formula  space group  method  average frequency weighted by the Na partial VDOS [cm-1]  average frequency weighted by the Al partial VDOS [cm-1]  average frequency weighted by the H partial VDOS [cm-1]  average frequency weighted by the C partial VDOS [cm-1]  average frequency weighted by the O partial VDOS [cm-1]
dihydroxyaluminum sodium carbonate  No. 74  DFT-r2SCAN  177  433  1704  1017  519